Calculated properties

Formula; Space group; Method; Result; experiment
Mg2Au6Sn; C2/m; DFT (r2SCAN); "450 nm reflectance 69 %; 550 nm reflectance 74 %; 633 nm reflectance 77 %; 650 nm reflectance 77 %"; -
La7Ni16; I-42m; DFT (r2SCAN); "ε′(633 nm) 3.4; imaginary relative permittivity (2nk) at 633 nm 24"; -
CsLa2CuS4; Cmcm; r2SCAN+rVV10; "nearest-neighbour Cu–S distance 2.34 angstrom; nearest-neighbour La–S distance 2.80 angstrom; nearest-neighbour Cs–S distance 3.43 angstrom"; -
WFe4Ge; Imma; DFT (r2SCAN); D(E_F) 0.50 per eV per atom; -
NaTm(SeO4)2; P-1; DFT (r2SCAN); "hole effective mass at 5° from the normal to the ab plane 2.9 mₑ; effective mass of holes at 39° to the b-axis 5.6 mₑ"; -
La3CoIn3Ge2; P-62m; DFT (r2SCAN); "volume dependence of the magnetic moment, ∂ln m/∂ln V 1.77; modulus of hydrostatic compression 68.6 GPa"; -
Y2Rh2Al3; C2/m; DFT (r2SCAN); V/N 19.0 Å^3/atom; -
La2Pt3InAl4; P-4m2; DFT (r2SCAN); "interband ε_2 at 3 eV 8.2; interband ε_2 at 5 eV 8.6"; -
Y8C4O3; C2/m; DFT (r2SCAN); "Bader partial charge averaged over Y sites 1.77 e; Bader partial charge averaged over C sites -2.24 e; Bader partial charge averaged over O sites -1.54 e"; -
Ti4BTe2; I4/m; DFT (r2SCAN); V/N 17.8 Å^3/atom; -
Cd2ZnSe3; Imm2; r2SCAN+rVV10; "Bader partial charge averaged over Cd sites 0.81 e; Bader partial charge averaged over Zn sites 0.84 e; Bader partial charge averaged over Se sites -0.82 e"; -
SrNi2RuGa4; R-3m; DFT (r2SCAN); "CIELAB lightness L* 77; CIELAB a* 1; colour coordinate b* 9; C* (CIELAB color) 9"; -
Sr3Sn5S12; Ia-3d; hybrid DFT (HSE06); bandgap calculated with spin–orbit coupling (SOC) 0.00 eV; -
ordered Hg0.5Cd0.5Se2C2N2; I-4; DFT (r2SCAN); "electron occupation of the 2p subshell per nitrogen atom 3.8; occupied N 2p band centre relative to the VBM -3.98 eV; electron occupation of the 4p subshell per selenium atom 4.2; occupied Se 4p band centre relative to the VBM -1.85 eV"; -
C3H10CuO8; P-1; r2SCAN+rVV10; formation energy per atom -0.96 eV per atom; -
Cu(VO)2(PO4)2; P21/c; r2SCAN+U; "avg. Bader vol. (Cu) 9.1 Å^3; avg. Bader vol. (V) 7.3 Å^3; avg. Bader vol. (P) 2.8 Å^3; avg. Bader vol. (O) 14.2 Å^3"; -
Fr4TlF5; I4; DFT (r2SCAN); formation energy per atom -2.58 eV per atom; -
GaTi2V2S8; Imm2; DFT (r2SCAN); "plasma frequency 0.22 eV; √⟨v_F²⟩ 1.09 ×10⁵ m/s; plasma frequency along the direction where it is lowest 0.09 eV; Drude plasma energy (maximum over directions) 0.27 eV; resistivity × MFP along the best axis 924 ×10⁻¹⁶ Ω m²"; -
Mn2VO4; P1; r2SCAN+U; total magnetic moment per atom 0.50 μ_B/atom; -
Ti5ZnSb3; P63/mcm; DFT (r2SCAN); "electron occupation of the 3d subshell per titanium atom 3.2; mean energy of the filled titanium 3d states measured from the Fermi level -1.69 eV; electron occupation of the 3d subshell per zinc atom 9.9; mean energy of the filled zinc 3d states measured from the Fermi level -7.61 eV; electron occupation of the 5s subshell per antimony atom 1.5; mean energy of the filled antimony 5s states measured from the Fermi level -10.58 eV"; -
Na3LiNiRuO6; C2; r2SCAN+U; V/N 10.2 Å^3/atom; -
Rb4NiF6; R-3c; r2SCAN+U; total magnetic moment per atom 0.18 μ_B/atom; -
CeTi2O6; C2/c; hybrid DFT (HSE06); computed band gap 3.20 eV; CeTi2O6 (C2/m): band gap 2.7 eV
Ag3MnCl8; C2/m; r2SCAN+U+rVV10; V/N 23.5 Å^3/atom; -